Simulation summary

## As2O3 in C2
r2SCAN+rVV10 results
monolayer thickness between outermost atomic centers: 1.63 angstrom
center-to-center distance between adjacent layers in the bulk: 4.40 angstrom
shortest interlayer contact distance d_min: 3.07 angstrom

## La4C2S in R-3m
r2SCAN+rVV10 results
monolayer thickness between outermost atomic centers: 9.54 angstrom
layer strain upon isolation from the bulk: 0.2 %
center-to-center distance between adjacent layers in the bulk: 13.79 angstrom
shortest interlayer contact distance d_min: 4.73 angstrom

## PdSe8Cl2 in Pbca
r2SCAN+rVV10 results
monolayer thickness between outermost atomic centers: 6.49 angstrom
center-to-center distance between adjacent layers in the bulk: 6.83 angstrom
shortest interlayer contact distance d_min: 3.19 angstrom

## MoO2F2 in Cmcm
r2SCAN+rVV10 results
monolayer thickness between outermost atomic centers: 3.54 angstrom
center-to-center distance between adjacent layers in the bulk: 4.09 angstrom
shortest interlayer contact distance d_min: 2.80 angstrom

## MnF4 in Cmce
r2SCAN+U+rVV10 results
monolayer thickness between outermost atomic centers: 2.95 angstrom
center-to-center distance between adjacent layers in the bulk: 4.72 angstrom
shortest interlayer contact distance d_min: 2.85 angstrom

## HfTeS in P3m1
r2SCAN+rVV10 results
monolayer thickness between outermost atomic centers: 3.16 angstrom
layer strain upon isolation from the bulk: 0.0 %
center-to-center distance between adjacent layers in the bulk: 6.37 angstrom
shortest interlayer contact distance d_min: 3.89 angstrom

## VPdSe4 in C2/m
r2SCAN+rVV10 results
monolayer thickness between outermost atomic centers: 2.95 angstrom
center-to-center distance between adjacent layers in the bulk: 5.50 angstrom
shortest interlayer contact distance d_min: 3.35 angstrom

## SnSeS in P6_3mc
r2SCAN+rVV10 results
monolayer thickness between outermost atomic centers: 3.04 angstrom
layer strain upon isolation from the bulk: -0.2 %
center-to-center distance between adjacent layers in the bulk: 6.08 angstrom
shortest interlayer contact distance d_min: 3.73 angstrom

## CrSe3 in P2_1/c
r2SCAN+rVV10 results
monolayer thickness between outermost atomic centers: 3.74 angstrom
center-to-center distance between adjacent layers in the bulk: 6.52 angstrom
shortest interlayer contact distance d_min: 3.68 angstrom

## CoPtSe4 in C2/m
r2SCAN+rVV10 results
monolayer thickness between outermost atomic centers: 2.77 angstrom
center-to-center distance between adjacent layers in the bulk: 5.03 angstrom
shortest interlayer contact distance d_min: 3.20 angstrom

## Mg3AgCl8 in C2/m
r2SCAN+rVV10 results
monolayer thickness between outermost atomic centers: 2.90 angstrom
center-to-center distance between adjacent layers in the bulk: 5.81 angstrom
shortest interlayer contact distance d_min: 3.64 angstrom

## LaHAt2 in P6_3/mmc
r2SCAN+rVV10 results
monolayer thickness between outermost atomic centers: 4.56 angstrom
layer strain upon isolation from the bulk: 0.0 %
center-to-center distance between adjacent layers in the bulk: 8.02 angstrom
shortest interlayer contact distance d_min: 4.25 angstrom

## ZrNbSe4 in C2/m
r2SCAN+rVV10 results
monolayer thickness between outermost atomic centers: 3.25 angstrom
layer strain upon isolation from the bulk: 0.0 %
center-to-center distance between adjacent layers in the bulk: 6.22 angstrom
shortest interlayer contact distance d_min: 3.61 angstrom

## PtFeTe4 in P2/m
r2SCAN+rVV10 results
monolayer thickness between outermost atomic centers: 2.91 angstrom
center-to-center distance between adjacent layers in the bulk: 5.47 angstrom
shortest interlayer contact distance d_min: 3.55 angstrom

## Zn(H2PO4)2·2H2O in P21/c
r2SCAN+rVV10 results
monolayer thickness between outermost atomic centers: 4.91 angstrom
center-to-center distance between adjacent layers in the bulk: 4.30 angstrom
shortest interlayer contact distance d_min: 1.65 angstrom

## Al2GaTe3 in C2/m
r2SCAN+rVV10 results
monolayer thickness between outermost atomic centers: 5.65 angstrom
center-to-center distance between adjacent layers in the bulk: 7.83 angstrom
shortest interlayer contact distance d_min: 4.08 angstrom